r²SCAN+rVV10 gives dicarbonyl(methylcyclopentadienyl)(nitrosyl)molybdenum adsorbed on a full inhibitor layer of acetic acid (bound by AcOH → C2H3O2* + ½ H2; 5.6 per nm²), less one molecule per cell, on clean TiN(100) (in-plane cell area 1.78 nm²) (remark: its electronic state is in doubt) a nearest-neighbor distance from the molecule's O to surface Ti of 2.18 angstrom, a vertical distance of the precursor's Mo above the undisturbed layer's highest heavy atom of 0.3 angstrom and a sum of the Bader net atomic charges over the adsorbed molecule of -0.10 e.